Simulation summary

In2Pb (P-3m1) was studied in PBEsol, where its net magnetic moment μ equals 0.00 μ_B/atom.
monoclinic Hf$_{8}$C$_{3}$N$_{4}$ (C2/m) was studied in r2SCAN, where its net magnetic moment μ equals 0.00 μ_B/atom.
rhombohedral BiCO$_{3}$ (R3m) was studied in r2SCAN with spin-orbit coupling, where its VBM spin splitting (r2SCAN) equals 47 meV, its r²SCAN spin-splitting energy ΔE at the CBM equals 91 meV, its linear spin-splitting coefficient at the conduction band minimum (r2SCAN) equals 0.65 eV Å, its Rashba-like share of the spin pattern at the bottom of the conduction band (r2SCAN meta-GGA) equals 84 % and its uniaxial spin fraction at the CB edge (r2SCAN) equals 61 %.
Pb3BiAuS5 (Cm) was studied in rev-vdW-DF2, where its volume equals 25.2 Å³/atom.
orthorhombic MnGaO$_{3}$ (Pmma) was studied in HSE06, where its maximum magnetic moment on an individual atom equals 3.31 Bohr magnetons, its magnetisation μ$_{0M}$ equals 0.00 T and its E(lowest non-FM order) − E(FM) equals -47 meV per magnetic atom.
monoclinic KVMoO$_{6}$ (Cm) was studied in r2SCAN+rVV10, where its net magnetic moment μ equals 0.00 μ_B/atom.
The (111) facet of tetragonal ErScNb$_{2}$Ru$_{4}$ (P4/mmm) was studied in r2SCAN, where its surface formation energy equals 2.43 J m-2.
tetragonal Mg$_{4}$NiO$_{5}$ (I4/mmm) was studied in r2SCAN+U, where its G-modulus equals 129 GPa and its elastic modulus (E) equals 310 GPa.
tetragonal SrCoN (P4/mmm) was studied in HSE06, where its calculated minimum direct band gap equals 0.82 eV.
Within r2SCAN, cubic LiScBi (F$\bar{4}$3m) is found to have a volume of 22.0 Å³/atom.
rhombohedral MgSb$_{2}$Te$_{4}$ (R$\bar{3}$m) was studied in strained cells' levels (r2SCAN, without spin-orbit coupling), where its conduction-band deformation potential equals 1.8 eV.
LiBaMgGaS4 (I-4) was studied in r2SCAN, of the electrons alone, at long wavelengths, where its linear birefringence equals 0.035 and its real part of the refractive index equals 2.132.